Calculated properties

compound & space group & case & theory & remark & result \\
\hline
Bi$_3$SSc$_5$ & P6$_3$/mcm & - & MACE-MPA-0 (machine-learned potential) & - & C$_{44}$ 32.21 GPa; Hill-averaged Poisson ratio 0.293 \\
GaRu$_4$Sc$_5$ & P4/mmm & (1 1 0) slab, 9.1-Å-thick slab & HISS & - & DOS within ~0.2 eV of E$_F$ 0.467 states/eV per atom \\
ordered Cd$_{0.75}$Zn$_{0.25}$Te & Pmc2$_1$ & (0 1 0) slab, 15.6-Å-thick slab & r2SCAN+rVV10 & - & calculated E$_g$ 1.65 eV \\
Br$_6$Ca$_2$Pb & C2/m & - & HSE06+D3 & - & calculated E$_g$ 4.36 eV \\
Ga$_3$Mg$_2$Ni & Cmcm & (0 1 0) slab, 12.7-Å-thick slab & DFT-r2SCAN & - & DOS within ~0.2 eV of E$_F$ 0.394 states/eV per atom \\
Bi$_2$KRbSn$_2$ & P3m1 & - & TASK & - & calculated maximum bandgap in the neighbourhood of the Fermi energy 0.436 eV; calculated ε(lowest unoccupied) − ε(highest occupied) 0.436 eV \\
TaNb7P8 & Cmm2 & neutral Ta-on-Nb antisite (site 3 of 4), 32-atom cell, from the pure elements & r2SCAN-L & doubtful: it includes the strain energy of another functional's geometry & formation enthalpy 0.18 eV \\
CaHf$_3$Pd$_{12}$ & P4/mmm & Hf-site W (site 1 of 2), substitution level 1/6 & optPBE-vdW & - & substitution energy 3.89 eV \\